Calculated properties

* BaCa2Zn2Ga2 (R-3m): hybrid DFT (HSE06) density of states N(E) averaged over approximately E_F ± 0.2 eV 0.319 states/eV per atom
* Ti2MoAl3 (Cmmm), (100) surface, 4.1 Å film: DFT-PBEsol density of states N(E) averaged over approximately E_F ± 0.2 eV 1.065 states/eV per atom
* mercury zinc sulfide (Hg2ZnS3) (C2), gallium dopant on a mercury site (Ga_Hg), 12.5% Ga: r2SCAN50 (remark: doubtful: the run may have ended in a false, metastable or unconverged electronic or spin state) theoretical width of the largest electronic gap close to E_F 1.748 eV, theoretical occupied-unoccupied gap 0.000 eV, total spin moment per cell 0.500 Bohr magnetons, maximum local spin moment 0.151 Bohr magnetons
* ytterbium gold silicide (YbAu2Si2) (I4/mmm), (100) slab, 4.3 Å film: HSE03 theoretical VBM–CBM gap 0.00 eV
* Rb2NaAsF6 (Fm-3m), cadmium dopant on a sodium site (Cd_Na), 1 in 4: DFT (r2SCAN) lattice parameter a 8.729 Å, ⟨d⟩ from the doped site to its 6 NNs 2.301 Å, relative change in mean atomic volume 3.551 %
* MgAg2SiSSe3 (Cm), (010) surface, 8.1 Å film: hybrid DFT (HSE06) E_vac − E_VBM 6.31 eV
* CdCl2-type NiO2, nanosheet, 2 layers: HSE12 theoretical direct band gap 3.431 eV
* δ-WC, ruthenium dopant on a tungsten site (Ru_W), 1 in 18: OFR2 (remark: doubtful: it includes the strain energy of another functional's geometry) substitution energy 1.17 eV
* palladium nickel fluoride (PdNiF6) (R-3), (11-20) slab, 4.9 Å film: DFT (r2SCAN) magnetization M 0.25 μB/atom
* MgZn2S2Se (Imm2), (100) surface, 9.7 Å film: DFT-PBEsol E_vac − E_VBM 5.92 eV
* indium selenide (In3Se2) (Fdd2): r2SCAN-L density of states N(E) averaged over approximately E_F ± 0.2 eV 0.185 states/eV per atom
* RuNi5 intermetallic (Pmmn): DFT-PBEsol mean atomic volume 10.9 Å^3/atom
* Hf2NbS3Te3 (P3m1), tantalum dopant on a niobium site (Ta_Nb), 1 in 4: r2SCAN+D3(BJ) (remark: doubtful: the cells may differ in a second way, such as a distortion that only some of them made, so their differences needn't come from the stated change) ⟨d⟩ from the doped site to its 3 NNs 2.431 Å
* Co2Ga2Sn intermetallic (P-3m1), (0001) slab, 14.6 Å film: mBEEF (remark: doubtful: it includes the strain energy of another functional's geometry) E_surf 1.62 J/m^2
* RbTaP2O8 (C2/m): DFT (r2SCAN) lattice parameter a 8.640 Å, unit-cell parameter b 5.240 Å, c 8.419 Å
* CrCo3, (0001) film, about 8 Å thick, with Fe for the outermost Co: DFT-PBEsol (remark: doubtful) work function φ 5.30 eV
* Sc4FeCo3 (I4/mmm): DFT-PBEsol density of states N(E) averaged over approximately E_F ± 0.2 eV 0.551 states/eV per atom, polycrystalline shear modulus in the Voigt-Reuss-Hill approximation 65.78 GPa, Hill-averaged Young's modulus 169.3 GPa, elastic tensor component C11 217.1 GPa, elastic tensor component C12 104.3 GPa, elastic tensor component C13 76.08 GPa
* magnesium cobalt germanide (MgCo4Ge6) (I-42m), (001) slab, 12.9 Å film: hybrid DFT (HSE06) theoretical VBM–CBM gap 0.00 eV
* sodium calcium indium phosphide (Na3Ca3InP4) (P63mc), neutral vacant phosphorus site (Va_P) (4-fold site), 44-atom cell, from the pure elements: DFT-PBEsol formation energy E_f 2.86 eV
* cesium potassium oxide (CsKO) (C2/m), neutral native potassium interstitial (K_i), 36-atom cell, from the pure elements: DFT (LDA) (remark: doubtful: it includes the strain energy of another functional's geometry) formation energy E_f 0.14 eV
* MgCo4Sn6 (I-42m), (001) surface, 14.0 Å film: DFT (r2SCAN) work function φ 4.71 eV
* HfTiIr2Co2Zn2 (P-4m2), neutral vacant zinc site (Va_Zn) (site 1 of 2), 32-atom cell, from the pure elements: BEEF-vdW formation energy E_f 2.70 eV
* Nb2C (P-3m1), Na substituting for Nb, 1 in 18: r2SCAN+SOC density of states N(E) averaged over approximately E_F ± 0.4 eV 0.452 states/eV per atom
* bixbyite In2O3, platinum dopant on an indium site (Pt_In) (site 1 of 2), 1 in 16: DFT (r2SCAN) substitution energy 4.08 eV
* magnesium yttrium aluminum germanide (MgYAlGe2) (P3m1), (11-20) slab, 6.4 Å film: hybrid DFT (HSE06) theoretical direct band gap 0.356 eV
* Hf2NiCu3Al2 intermetallic (P3m1): vdW-DF density of states N(E) averaged over approximately E_F ± 0.2 eV 0.411 states/eV per atom
* AgZn4In intermetallic (F-43m), gallium dopant on a zinc site (Ga_Zn), 1 in 16: DFT (r2SCAN) lattice parameter a 7.434 Å, ⟨d⟩ from the doped site to its 6 NNs 2.797 Å, relative change in mean atomic volume 3.715 %
* LaPt4CuGa2 intermetallic (R-3m), (11-20) slab, 6.4 Å film: r2SCAN+SOC (remark: doubtful: it includes the strain energy of another functional's geometry) E_surf 1.38 J/m^2
* BaIrIn4 (Pmma), Ge substituting for In (next to 2 Ir), 1 in 16: PET-MAD-S 1.6 (machine-learned potential) substitution energy 0.22 eV
* Zr2CoNiPd2Ge3 (Amm2): DFT-PBEsol density of states N(E) averaged over approximately E_F ± 0.4 eV 0.607 states/eV per atom
* CdZnIn4O8 (R3m), neutral Zn vacancy, 56-atom cell: DFT (LDA) total spin moment per cell 2 Bohr magnetons, maximum local spin moment 0.112 Bohr magnetons
* Ti3Pd5 intermetallic (P4/mmm): DFT (LDA) density of states N(E) averaged over approximately E_F ± 0.4 eV 0.818 states/eV per atom